{"compound": "anatase (titanium(IV) oxide)", "system": "O vacancy adjacent to the H interstitial, charge-state-specific ground-state geometry", "method": "HSE06", "remark": "an unsure charge correction; the pair may not be bound; not checked against measurements", "formation enthalpy change ΔH_f of the defect (q = +3, E_F = E_VBM) at +1.5% hydrostatic volumetric strain [meV]": -233, "ΔE_form (+2% biaxial strain, (001) plane, q = +3, E_F at VBM) [meV]": -304, "strain-induced shift in formation energy for the lowest-energy defect orientation, uniaxial stress along [100], +1% strain, q = +3, E_F = E_VBM [meV]": -118}